{"formula": "Ru2CoNi", "sg": "R-3m", "case": "-2.4% (11-20) biaxial strain", "xc": "DFT-PBEsol", "c lattice constant [angstrom]": 24.24, "ρ [g/cm3]": 11.45, "mean nearest-neighbour (NN) spacing [angstrom]": 2.482, "distance from cobalt to the closest atom in its first coordination shell [angstrom]": 2.474, "first-shell Co bond distance (max.) [angstrom]": 2.629, "εzz (z normal to the (11-20) plane) [%]": 1.722}
{"formula": "InNaO", "sg": "P4/mmm", "case": "+2.25% biaxial strain in the (110) plane", "xc": "DFT-PBEsol", "electronic density of states near the Fermi level (within about 0.2 eV) [states/eV per atom]": 0.224, "E(ε) − E(0) [meV per atom]": 7.685, "mean in-plane normal stress in the tension-positive convention [GPa]": 3.284}
{"formula": "SiC3", "sg": "Imm2", "case": "+1% uniaxial strain parallel to [100]", "xc": "PET-OMat-S (machine-learned potential)", "average volume per atom [Å3/atom]": 8.2}
{"formula": "ordered In0.5Al0.25Ga0.25P0.75As0.25", "sg": "Amm2", "xc": "DFT-HSE06", "calculated electronic band gap [eV]": 1.59}